Compound  Symmetry  System  Functional  Remark  Result  lab value
Cu<sub>2</sub>Cr<sub>6</sub>B<sub>4</sub>O<sub>17</sub>  Cm  -  PBE+U  -  computed k-mesh bandgap (can be wider than the actual bandgap, values under 0.1 eV given as 0) 0.52 eV  -
Cr<sub>6</sub>WO<sub>12</sub>  R-3  -  r²SCAN  -  net spin moment 0.95 Bohr magnetons per atom  -
K<sub>2</sub>MnCoF<sub>6</sub>  P4/mmm  under uniaxial strain of +2.4% in the [100] direction  PET-OMat-S (machine-learned potential)  not the ground state  atomic volume 14.9 A^3/atom  -
CdHgSSe  Pmm2  -  GGA-PBEsol  -  atomic volume 26.8 A^3/atom  -
GeSi<sub>7</sub>  Pmm2  -  DFT-LDA  -  computed electronic band gap 0.46 eV  -
Ba3Au2  R-3  +1% biaxial strain in the (0001) plane  CHGNet 0.3.0 (machine-learned potential)  -  atomic volume 39.8 A^3/atom  -
delafossite AgAlO2  R-3m  -  PBEsol+D3  -  bulk modulus 172 GPa  -
WTaSi<sub>2</sub>  Pmc2<sub>1</sub>  -  r²SCAN  -  E<sub>form</sub> -0.18 eV atom⁻¹  -
SiO<sub>2</sub>  Ama2  -  HSE06@PBE  -  computed electronic band gap 7.49 eV  SiO2 (phase not stated): band gap = 9.0 eV (300 K)
WMo  Ama2  ε<sub>biax</sub> = +3.6% in the (010) plane  PET-OMAD-S (machine-learned potential)  -  energy difference ΔE with respect to the unstrained lattice 49.05 meV/atom; mean in-plane stress σ<sub>∥</sub> (positive = tensile) 13.59 GPa  -
Mg<sub>3</sub>ZnO<sub>4</sub>  R-3m  -  PW91  -  computed direct band gap 3.448 eV  -
SnSi<sub>2</sub>  Fm-3m  -  GGA-PBEsol  -  atomic volume 22.6 A^3/atom  -